- Nb5GeB2 (I4/mcm): r²SCAN field gradient Vzz (Ge) 3.35 ×10²¹ V/m², field gradient's asymmetry (Ge) 0.00, quadrupole coupling size (Ge) 15.9 MHz, highest NQR line (Ge) 2.64 MHz, field gradient Vzz (B) 0.66 ×10²¹ V/m², field gradient's asymmetry (B) 0.20
- RuTiF6 (R-3): r²SCAN+U field gradient Vzz (Ti) -0.85 ×10²¹ V/m², field gradient's asymmetry (Ti) 0.00, quadrupole coupling size (Ti) 5.05 MHz, highest NQR line (Ti) 1.08 MHz, field gradient Vzz (Ru) 1.19 ×10²¹ V/m², field gradient's asymmetry (Ru) 0.00
- GaTiMg2 (P4/mmm): r²SCAN field gradient Vzz (Mg) 1.27 ×10²¹ V/m², field gradient's asymmetry (Mg) 0.85, quadrupole coupling size (Mg) 6.11 MHz, highest NQR line (Mg) 1.66 MHz, field gradient Vzz (Ti) -1.17 ×10²¹ V/m², field gradient's asymmetry (Ti) 0.00
- Mo4Nb5 (I4/mmm): r²SCAN field gradient Vzz (Mo) -1.25 ×10²¹ V/m², field gradient's asymmetry (Mo) 0.91, quadrupole coupling size (Mo) 0.667 MHz, highest NQR line (Mo) 0.179 MHz
- HoPt3 (Pm-3m): r²SCAN field gradient Vzz (Ho) 0.00 ×10²¹ V/m²
- InRh2Mg2Sc5 (P4/mbm): r²SCAN field gradient Vzz (Mg) 0.60 ×10²¹ V/m², field gradient's asymmetry (Mg) 0.90, quadrupole coupling size (Mg) 2.89 MHz, highest NQR line (Mg) 0.777 MHz, field gradient Vzz (Rh) 9.01 ×10²¹ V/m², field gradient's asymmetry (Rh) 0.49
- Ni9Nb2Y (R-3m): r²SCAN field gradient Vzz (Y) 4.59 ×10²¹ V/m², field gradient's asymmetry (Y) 0.00, field gradient Vzz (Nb) 4.20 ×10²¹ V/m², field gradient's asymmetry (Nb) 0.00, quadrupole coupling size (Nb) 32.5 MHz, highest NQR line (Nb) 5.41 MHz
- AlMg2Ge (P21/m): r²SCAN field gradient Vzz (Al) -1.30 ×10²¹ V/m², field gradient's asymmetry (Al) 0.54, quadrupole coupling size (Al) 4.62 MHz, highest NQR line (Al) 1.32 MHz, field gradient Vzz (Ge) -2.69 ×10²¹ V/m², field gradient's asymmetry (Ge) 0.34
- monoclinic strontium zinc tungstate: r²SCAN field gradient Vzz (Sr) -3.33 ×10²¹ V/m², field gradient's asymmetry (Sr) 0.56, quadrupole coupling size (Sr) 24.5 MHz, highest NQR line (Sr) 3.98 MHz, field gradient Vzz (Zn) 0.34 ×10²¹ V/m², field gradient's asymmetry (Zn) 0.18
- GaRb2Te3O12 (R-3m): r²SCAN field gradient Vzz (Rb) 0.76 ×10²¹ V/m², field gradient's asymmetry (Rb) 0.00, quadrupole coupling size (Rb) 2.44 MHz, highest NQR line (Rb) 1.22 MHz, field gradient Vzz (Ga) 0.09 ×10²¹ V/m², field gradient's asymmetry (Ga) 0.00
- CrN (P63/mmc): r²SCAN field gradient Vzz (Cr) -2.08 ×10²¹ V/m², field gradient's asymmetry (Cr) 0.45, quadrupole coupling size (Cr) 7.55 MHz, highest NQR line (Cr) 3.90 MHz, field gradient Vzz (N) 0.67 ×10²¹ V/m², field gradient's asymmetry (N) 0.29
- NiCo2La2 (C2/m): r²SCAN field gradient Vzz (Co) -2.93 ×10²¹ V/m², field gradient's asymmetry (Co) 0.88, quadrupole coupling size (Co) 29.8 MHz, highest NQR line (Co) 5.86 MHz
- Pt2BaGeSb (P21/m): r²SCAN field gradient Vzz (Ba) -3.12 ×10²¹ V/m², field gradient's asymmetry (Ba) 0.49, quadrupole coupling size (Ba) 17.8 MHz, highest NQR line (Ba) 9.26 MHz, field gradient Vzz (Ge) -7.15 ×10²¹ V/m², field gradient's asymmetry (Ge) 0.24
- Ba3O (Cmme): r²SCAN+rVV10 field gradient Vzz (O) -1.44 ×10²¹ V/m², field gradient's asymmetry (O) 0.12, quadrupole coupling size (O) 0.891 MHz, highest NQR line (O) 0.267 MHz
- Cu2SiS3 (Cmc21): r²SCAN field gradient Vzz (Cu) 2.85 ×10²¹ V/m², field gradient's asymmetry (Cu) 0.17, quadrupole coupling size (Cu) 15.2 MHz, highest NQR line (Cu) 7.63 MHz, field gradient Vzz (Si) -3.46 ×10²¹ V/m², field gradient's asymmetry (Si) 0.69
- bismuth diselenide (BiSe2) (C2/m): r²SCAN+rVV10 field gradient Vzz (Bi) 7.24 ×10²¹ V/m², field gradient's asymmetry (Bi) 0.33, quadrupole coupling size (Bi) 73.8 MHz, highest NQR line (Bi) 12.2 MHz